Calculated properties

| compound | space group | theory | result |
|---|---|---|---|
| ScPbIO6 | P312 | DFT (PBEsol) | Θ_D (elastic) 339.9 K |
| Nb3Mo2Cu | P4/mmm | DFT-LDA | atomic volume 15.5 A^3/atom |
| ZrHg2Sb | I-4m2 | HSEsol | calculated band gap 0.00 eV |
| Nb3TiSi2Sn2 | P-6m2 | HSEsol | density of states within about 0.4 eV of the Fermi energy 0.421 states/eV per atom |
| Hf4B2GeZn | P-6m2 | PBEsol+SOC | formation enthalpy -0.43 eV/atom |
| Mg2InSbO6 | R3 | HSE06 hybrid DFT | formation enthalpy -2.12 eV/atom |
| Cs3RbOI2 | Immm | r2SCAN meta-GGA | calculated minimum vertical band gap 1.235 eV |
| La3AsOS2 | C2/m | r²SCANh | calculated band gap 1.02 eV |